DFT results

BaMg2LaCo (space group P4/mmm), neutral Co vacancy, 30-atom cell by HSE06 -> density of electronic states g(E) within roughly 0.4 eV on either side of the Fermi level 0.566 states/eV per atom
Cu2SrSe2 (11-20) (space group P-3m1), film thickness 8.2 Å by PET-OMat-S+D3(BJ) (machine-learned potential) -> surface energy 0.7 J m⁻²